compound	symmetry	case	theory	remark	result
rutile VO₂	P4₂/mnm, No. 136	+2.25% biaxial (110) strain at constant perpendicular cell length	CHGNet 0.3.0 (machine-learned potential)	doubtful: it relaxed to a cell whose proportions differ from the given one's by over 8%	energy relative to the unstrained cell 16.29 meV/atom; mean in-plane stress, positive in tension 11.89 GPa
Sb8Se3Te	P3m1	-3.6% biaxial strain in the (0001) plane	PET-OMat-S (machine-learned potential)	doubtful: it relaxed to a cell whose proportions differ from the given one's by over 8%	energy relative to the unstrained cell 16.95 meV/atom; mean in-plane stress, positive in tension -2.436 GPa
defect chalcopyrite HgGa₂S₄	-	(001)-plane biaxial strain: +0.5%	MACE-MPA-0 (machine-learned potential)	-	energy relative to the unstrained cell 0.158 meV/atom; mean in-plane stress, positive in tension 0.209 GPa
ZrCl₄	P2/c, No. 13	(010)-plane biaxial strain: +1.2%	PBE+D3(BJ)	-	energy relative to the unstrained cell 0.376 meV/atom; mean in-plane stress, positive in tension 0.301 GPa
Mg₂CdZn₃O₆	R3, No. 146	uniaxial strain ∥ [0001]: +1.2%	DFT-PBEsol	-	energy relative to the unstrained cell 0.558 meV/atom; uniaxial stress, positive in tension 1.320 GPa
inverse Heusler Mn2CoGe	F-43m	-0.5% uniaxial strain along [001]	CHGNet 0.3.0 (machine-learned potential)	-	energy relative to the unstrained cell 0.006 meV/atom; uniaxial stress, positive in tension -0.059 GPa
ordered CdS₀.₅Te₀.₅	Cm, No. 8	(010)-plane biaxial strain: +3%	DFT-PBEsol	-	energy relative to the unstrained cell 11.60 meV/atom; mean in-plane stress, positive in tension 2.236 GPa
TiTaAl₆	Cmmm, No. 65	+3% biaxial (001) strain at constant perpendicular cell length	EAM (force field)	-	energy relative to the unstrained cell 13.23 meV/atom; mean in-plane stress, positive in tension 3.116 GPa